With DFT-PBEsol, we obtain for GaYBN3 (P3m1) a calculated E_g of 1.6 eV.